First-principles data

| formula | symmetry | functional | atomic volume [Å^3/atom] |
|---|---|---|---|
| Fe2MoO6 | #15 | r2SCAN+U | 13.2 |
| AlGe3N5 | #12 | HSE06 | 11.9 |
| Li2HgZnI4 | I-42m | r²SCAN | 36.4 |
| ordered Ta0.5Nb0.5O2F | #1 | r²SCAN | 14.7 |